DFT results

HSE03 predicts that Hf₃NbC₄ (#221) has a volume of 12 Å³/atom.